Calculated properties

Within HISS, an orthorhombic Mo₂C(001) slab in Pnnm (film 10.5 angstroms in thickness) is found to have a mean density of states in a window of roughly ±0.2 eV centred on EF of 0.514 states/eV per atom.
The (100) surface of CaLa2Ru in C2/m (12.6 Å film) was studied in rev-vdW-DF2, where its work function Φ equals 2.74 eV.
Within PET-OMat-S (machine-learned potential), a neutral Zn vacancy (site 2 of 3) in Ba2Au3Zn4Al in P-4m2 (40-atom cell, from the pure elements) is found to have a formation enthalpy of 0.54 eV.
Within HSEsol, a cubic MgZrZn₂(110) slab in Fm3̄m (film 6.9 angstroms in thickness) is found to have a mean density of states in a window of roughly ±0.2 eV centred on EF of 0.434 states/eV per atom.
Sb substituting for Sn in Cu2CdSnS3Se in Cm (1 in 4) was studied in LDA (remark: doubtful: it includes the strain energy of another functional's geometry), where its energy of substitution equals 1.26 eV.
monoclinic SrSeO₃ in P2₁/m was studied in HSE06, where its shortest interatomic contact equals 1.690 Å.
Within rVV10, SiTe in Cmc21 is found to have a V/N of 29.2 A^3/atom.
Within r2SCAN, monoclinic RbVCl₆ in C2/m (remark: doubtful) is found to have a mh* (harmonic average over directions) of 3.317 m₀.
Within r2SCAN, a trigonal MgZn₂O₃(112̄0) slab in P3̄m1 (film 9.0 angstroms in thickness) is found to have an ionization energy of 5.08 eV.
A neutral missing Ti atom (v_Ti) in orthorhombic TiTaMo₄ in Cmmm (36-site supercell, all Δμ = 0 relative to the elemental phases) was studied in r2SCAN, where its formation enthalpy equals 4.59 eV.
a rhombohedral KIrS₂(112̄0) slab in R3m (film 9.2 angstroms in thickness) was studied in HISS+SOC, where its ionization energy equals 4.13 eV.
TiV4Mo in Cmmm was studied in LDA, where its mean density of states in a window of roughly ±0.4 eV centred on EF equals 1.357 states/eV per atom.
Within r2SCAN+D3(BJ), monoclinic ZrNbSn₂Te₂Se₆ in Pm is found to have a crystallographic density Dx of 5.724 g cm⁻³, an average nearest-neighbor distance of 2.664 Å, a unit-cell edge length a of 6.882 Å, a b-axis length of 3.766 Å, a length of lattice vector c of 12.88 Å and a lattice angle β of the conventional cell of 90.32 deg.
Within PET-MAD-S 1.6 (machine-learned potential), monoclinic YScPt₂Ag₂ in Pm is found to have a V/N of 19.2 A^3/atom.
Within MACE-MPA-0 (machine-learned potential), a neutral Fe antisite on the Nb site (Fe_Nb) in tetragonal Nb₂Fe in I4/mmm (27-atom cell, Nb-rich growth conditions) is found to have a formation enthalpy of 0.36 eV.
Within r2SCAN, cubic RbMgBO₃ in P2₁3 is found to have a calculated largest gap near EF of 5.149 eV and a calculated energy gap between occupied and unoccupied states of 5.149 eV.